Formula  Symmetry  System  Theory  Result
RuAl2  Fddd  C substituting for Al, 1 in 32  PET-OMat-S (machine-learned potential)  substitutional energy 3.88 eV
CaHf2Ir2  I4/mmm  (100) surface, 8.8 Å film  EV93  workfunction 3.02 eV